[r2SCAN+rVV10] Ge-doped polar orthorhombic Hf0.5Zr0.5O2 (Pca2₁) with Ge on 6.25% of cation sites, (111) film at -1% biaxial strain, one quasi-random Hf15Zr15Ge2O64 cell: mean Bader charge of Ge = 2.52 e, mean Bader charge of Hf = 2.73 e, mean Bader charge of Zr = 2.69 e, mean Bader charge of O = -1.35 e